DFT results

crystal & symmetry & system & theory & remark & result \\
\hline
α-Ag3O4V & - & - & r2SCAN+rVV10 & - & E_f -1.29 eV atom⁻¹ \\
Bi2Pd6Sn & I4mm, no. 107 & - & the RPA on formation and cohesion (on r2SCAN's orbitals) & - & RPA cohesive energy 3.72 eV atom⁻¹ \\
AgSn2Te3 & Immm, no. 71 & - & DFT-r2SCAN & - & rigidity modulus 21 GPa; E 55 GPa \\
FO2Ta & C2/c, no. 15 & - & r2SCAN+U & - & total magnetic moment per atom 0.00 μB per atom \\
Cu2SnY2 & Cmmm, no. 65 & - & DFT-r2SCAN & - & total magnetic moment per atom 0.00 μB per atom \\
Cd3O7Ti2 & Cmc21, no. 36 & - & r2SCAN+rVV10 & - & total magnetic moment per atom 0.00 μB per atom \\
AsIn3Te6 & P-1, no. 2 & - & Boltzmann equation in r2SCAN+rVV10 & - & r2SCAN BTE coherent share of κ_lat at 300 K 16.33 %; average relative linewidth ⟨Γ/ω⟩ at 300 K from the r2SCAN phonon Boltzmann equation 3.91 %; BTE-calculated mean phonon thermal conductivity κ_ph at 300 K using the r²SCAN functional 0.76 W m-1 K-1; mean phonon thermal conductivity κ_ph at 300 K and 20 nm grain size calculated using r2SCAN with van der Waals corrections 0.455 W m-1 K-1 \\
LuSn2 & Cmcm, no. 63 & - & DFT-r2SCAN & - & E_f -0.51 eV atom⁻¹ \\
ordered PuGa1.5Al0.5 & P63/mmc, no. 194 & - & r2SCAN, from the optical spectrum & - & free-carrier plasma frequency ω_p 2.27 eV \\
AgCu2PS4 & Pmn21 & - & DFT-r2SCAN & without LO-TO splitting & top zone-centre optical mode 504 cm^-1 \\
La2S5Th & Pnma, no. 62 & (011) slab & DFT-r2SCAN & - & E_surf 0.67 J m-2 \\
Ta2NiB2 & P4/mbm & - & DFT-r2SCAN & - & principal plasma energy ratio ħω_p,mid/ħω_p,max 1; flat-surface solar absorptance 48 %; light transmittance τ_v of a layer of thickness 10 nm under daylight illumination 25 %; −ε_1/ε_2 at 633 nm 0.00; reflectance at 633 nm 48 %; reflectance difference between polarizations at 633 nm 2 points \\
Co5FeGa2 & I4/mmm, no. 139 & - & DFT-r2SCAN & - & volume 11.6 Å^3/atom \\
CaMg2N2 & P-3m1 & gap: G0W0 & the Bethe-Salpeter equation (on r2SCAN's bands, from G0W0's gap) & - & calculated excitation energy of the lowest bright exciton (using the G0W0 quasiparticle gap) 3.64 eV \\
chalcopyrite AgGaTe2 & - & - & DFT-r2SCAN & - & highest zone-centre vibrational wavenumber excluding the longitudinal-optical (LO) shift 201 cm^-1; position of the strongest Raman peak between 120 and 400 cm⁻¹ 126 cm^-1; scattering efficiency S of the strongest band at Raman shifts from 120 to 400 cm⁻¹ 17584.2 10⁻⁹ per cm and steradian; peak area of the strongest Raman mode in the 120–400 cm⁻¹ region normalized to the area of the entire spectrum 70 %; combined scattering efficiency of all Raman peaks from 120 to 400 cm⁻¹ (longitudinal optical phonons omitted) 22472.5 10⁻⁹ per cm and steradian \\
AuCu3-type Sn3U & - & (221) slab & DFT-r2SCAN & - & workfunction 3.86 eV \\